First-principles data

| Compound | Space group | System | Method | Remark | Surface energy σ [J/m2] |
|---|---|---|---|---|---|
| cubic GaLiPtZr(110) slab | F-43m | 4.4 Å thick film | HSE | doubtful: it includes the strain energy of another functional's geometry | 1.7 |
| tetragonal GdRu₄Sn₆(001) slab | I-42m | 9.8 Å thick film | SevenNet-l3i5 (machine-learned potential) | - | 0.9 |
| tetragonal P₄Pd₂Sr(100) slab | I4/mmm | 3.4 Å thick film | PET-OMAD-S (machine-learned potential) | - | 0.9 |
| monoclinic In₂Pd₈Zn(110) slab | C2/m | 11.7 Å thick film | r²SCAN+SOC | doubtful: it includes the strain energy of another functional's geometry | 1.6 |
| hexagonal Ga₃RhSc₃Si₂(10-10) slab | P-62m | 17.0 Å thick film | r²SCAN | - | 1.4 |
| rhombohedral Pd₃Se₂(0001) slab | R32 | 10.4 Å thick film | HSE | doubtful: it includes the strain energy of another functional's geometry | 1.1 |
| tetragonal AlLaPtSi₂(100) slab | I4mm | 13.0 Å thick film | rev-vdW-DF2 | doubtful: it includes the strain energy of another functional's geometry | 1.2 |
| V2Fe3Al | P4/mmm | (101) surface, 10.8 Å film | PET-OMat-S (machine-learned potential) | - | 2.8 |
| orthorhombic Pt₆Zn₅Zr(010) slab | Cmmm | 18.0 Å thick film | vdW-DF2 | doubtful: it includes the strain energy of another functional's geometry | 0.8 |
| monoclinic Ca₂GeNi₂(100) slab | C2/c | 8.9 Å thick film | r²SCAN | - | 1.0 |
| tetragonal Ca₂Rh(101) slab | I4/mcm | 9.2 Å thick film | HSE | doubtful: it includes the strain energy of another functional's geometry | 0.7 |
| PdAl | P213 | (110) surface, 3.4 Å film | MEAM (force field) | - | 1.2 |